{"formula": "TiPbCSn", "sg": "P3m1", "xc": "DFT-PBE", "total magnetic moment per atom [μ_B/atom]": 0.30}
{"formula": "RhCoAs", "sg": "Pnma", "case": "+1.2% uniaxial strain along [010]", "xc": "DFT-PBE", "total magnetic moment per atom [μ_B/atom]": 0.14}
{"formula": "MnZn4S5", "sg": "P3m1", "case": "+4.5% shear strain between [0001] and [1-100]", "xc": "DFT-PBE", "total magnetic moment per atom [μ_B/atom]": 0.50}
{"formula": "BaVI6O18", "sg": "P1, no. 1", "xc": "PBE+U", "total magnetic moment per atom [μ_B/atom]": 0.04}